Within r2SCAN+rVV10, the reaction Hf(NMe2)4 → Hf(NMe2)3* + NMe2* (dissociative adsorption) on uncovered Ge(100)-p(2×2) with buckled surface dimers (1.28 nm² cell) is found to have an interatomic distance of the newly created Hf-Ge bond in the reaction product of 2.69 Å and an interatomic distance of the newly created N-Ge bond in the reaction product of 1.88 Å.